Computed values

At the PBEsol on HSE06 geometries level, a C dangling bond (backed by three Si) (charge 0; spin moment 1 μB; 0.9 Å into the 4H-SiC from the interface at the C face (000-1) of 4H-SiC; nearest its centre are C at 0.0 Å, Si at 1.8 Å and Si at 1.8 Å) in a stack of atomistic model 3 of SiO2 on the basal planes of 4H-SiC (remark: atoms' shifts narrowly missed their lab check; one small model of the interface) shows an initial-state shift in the 1s binding energy of one carbon atom caused by the defect centered 0.0 Å away of 0.41 eV, a defect-induced Si 2p core-level binding energy shift (initial-state approximation, mean of 3 atoms at 1.8 Å from the defect centre) of -0.05 eV, a defect-induced C 1s core-level binding energy shift (initial-state approximation, mean of 3 atoms at 2.9 Å from the defect centre) of 0.05 eV, a defect-induced C 1s core-level binding energy shift (initial-state approximation, mean of 5 atoms at 3.1 Å from the defect centre) of 0.00 eV, an initial-state shift in the 1s binding energy of one carbon atom caused by the defect centered 3.2 Å away of 0.02 eV and an initial-state shift in the 2p binding energy of one silicon atom caused by the defect centered 3.4 Å away of 0.01 eV.